Simulation summary

When S2Se2SnZr (Cm) is calculated with r2SCAN+D3(BJ), the mean Zr-site bond distance (CN = 6) is 2.645 angstrom.